Q: What does r2SCAN+SOC give for a Rh dopant on a Ru site (Rh_Ru) in RuSn₂ in I4/mcm (1 in 8)?
A: The density of states within about 0.4 eV of the Fermi level is 0.572 states/eV per atom.

Q: What does DD-r2SCANH give for a Pt dopant on an Ag site (Pt_Ag) (5-fold site) in Ag₂HPO₄ in P3₁12 (1 in 6) (remark: doubtful)?
A: The calculated widest gap near the Fermi level is 2.299 eV.

Q: What does HSE06 give for SrMg₂O₃(010) surface in Immm (4.1 Å film)?
A: The electron affinity is 1.47 eV.

Q: What does r2SCAN give for a film, in (100) orientation, of SrIn₂Bi (about 10 Å thick (on the ordered crystal's own axes), with Ga for the outermost In)?
A: The work function is 3.47 eV.